DFT results

| Crystal | Symmetry | Case | Theory | Remark | Result |
|---|---|---|---|---|---|
| AlBi₅In₄ | I4̄ | - | HSE06 | doubtful: it includes the strain energy of another functional's geometry | energy of formation -0.06 eV/atom |
| PtSb₂Sr | Cmmm | - | PET-OMAD-S (machine-learned potential) | - | bulk modulus 58 GPa |
| Hg4Se3Te | R3m | -1.2% biaxial strain in the (11-20) plane | PET-MAD-S 1.6 (machine-learned potential) | - | volume 30.8 Å³/atom |
| Br₆CsLi₂Sb | R3̄ | - | r²SCAN+D3(BJ) | - | volume 35.5 Å³/atom |